Calculated properties

LaAl<sub>2</sub>C (P6<sub>2</sub>22) / MACE-MPA-0 (machine-learned potential) / min. optical phonon freq. at Γ (imag. as negative) 57.96 1/cm
Cd2SSe (R3m), +1.5% biaxial strain in the (0001) plane / HSE06@PBE / calculated smallest direct gap 1.524 eV
GeZnO<sub>2</sub> (P3m1), at 10 GPa / PBE (remark: doubtful) / density of states N(E) averaged over approximately E<sub>F</sub> ± 0.4 eV 0.180 states/eV per atom
B2 CoAl (Pm-3m) / r²SCAN / volume 11 A^3/atom
W<sub>3</sub>MoSe<sub>8</sub> (Imm2), +1% biaxial strain in the (001) plane / PBE+D3(BJ) / longest W bond length in the first coordination shell 2.542 Å / strain along the (001) plane normal -0.253 %
Rb<sub>6</sub>MnFeO<sub>5</sub> (Cm) / PBE+U / calculated lowest unoccupied minus highest occupied band energy on the Brillouin-zone sampling grid (can exceed the band gap, 0 if smaller than 0.1 eV) 0.67 eV
Sn<sub>3</sub>Si<sub>4</sub>C<sub>3</sub>Ge<sub>4</sub> (R3m) / rVV10 / ΔH<sub>f</sub> 0.4 eV/atom
HgV2P4O14 (P-1) / r²SCAN (remark: doubtful) / calculated E<sub>g</sub> 0.4 eV
InGaAlP<sub>3</sub> (P3m1) / HSE03 / calculated E<sub>g</sub> 1.8 eV
WTi<sub>3</sub>Si<sub>4</sub> (Pmm2), at 2 GPa / r²SCAN / volume 15 A^3/atom
GeSi<sub>3</sub> (R3m), +0.75% biaxial strain in the (0001) plane / GFN1-xTB (tight binding) / strain energy 1.313 meV per atom / average in-plane stress (σ<sub>xx</sub> + σ<sub>yy</sub>)/2 (tensile > 0) 1.239 GPa
Ga<sub>4</sub>PAs<sub>3</sub> (R3m) / LDA / ΔH<sub>f</sub> -0.3 eV/atom
Sr<sub>2</sub>RuO<sub>2</sub>S<sub>2</sub> (Imm2), +0.5% uniaxial strain along [001] / PBE / density of states N(E) averaged over approximately E<sub>F</sub> ± 0.2 eV 0.445 states/eV per atom / strain energy 0.166 meV per atom / stress along the uniaxial loading direction (positive for tension) 0.613 GPa
Cu (Fm-3m), +2% uniaxial strain along [111] / EAM (force field) / strain energy 3.022 meV per atom / stress along the uniaxial loading direction (positive for tension) 4.202 GPa
corundum-type Cr<sub>2</sub>O<sub>3</sub>, +2% biaxial strain in the (10-10) plane, other dimensions held / MACE-MPA-0 (machine-learned potential) / strain energy 10.91 meV per atom / average in-plane stress (σ<sub>xx</sub> + σ<sub>yy</sub>)/2 (tensile > 0) 8.046 GPa
Os<sub>2</sub>Se<sub>3</sub>Te (P3m1) / LDA / density of states N(E) averaged over approximately E<sub>F</sub> ± 0.2 eV 0.777 states/eV per atom
Al<sub>2</sub>SeS (P-6m2) / rev-vdW-DF2 / effective mass of electrons 0.74 m_0
Pb<sub>2</sub>Si<sub>4</sub>C<sub>3</sub>Ge<sub>3</sub> (P3m1), at 0.5 GPa / rev-vdW-DF2 / density of states N(E) averaged over approximately E<sub>F</sub> ± 0.4 eV 0.218 states/eV per atom
AuZn3 (P-6m2), on the lattice of AuCu3 / LAK / density of states N(E) averaged over approximately E<sub>F</sub> ± 0.2 eV 0.188 states/eV per atom / avg. Fermi velocity v<sub>F</sub> 11.03 10⁵ m/s
AlSe (C2/m) / r2SCAN+D3(BJ) / mean bond length between the Al site and its 4 nearest neighbours 2.484 Å
Pb<sub>4</sub>S<sub>3</sub>Se (R-3m), -0.8% uniaxial strain along [0001] / PBE (remark: without LO-TO splitting) / highest-frequency Γ mode without LO–TO splitting 222 1/cm
SnGe<sub>4</sub>SiN<sub>8</sub> (C2/m), -1.2% biaxial strain in the (010) plane / PBE / a-axis length 10.12 Å / lattice constant b 5.932 Å / cell length c 5.882 Å / ρ 6.309 g/cm^3 / mean NN distance 1.937 Å / minimum first-shell coordination distance d<sub>min</sub> of Sn 2.090 Å
Ti<sub>2</sub>NbVO<sub>8</sub> (Pmmm), +2% biaxial strain in the (100) plane / PBEsol / density of states N(E) averaged over approximately E<sub>F</sub> ± 0.4 eV 0.406 states/eV per atom / spin polarisation of the electronic states near the Fermi level 58.05 % / largest single-site spin moment (m<sub>max</sub>) 1.222 μB / strain energy 8.912 meV per atom / average in-plane stress (σ<sub>xx</sub> + σ<sub>yy</sub>)/2 (tensile > 0) 6.944 GPa
Sn3Se4S2, sheet, -2% uniaxial strain in its plane, at right angles to a shortest lattice vector / r²SCAN / electron affinity 5.2 eV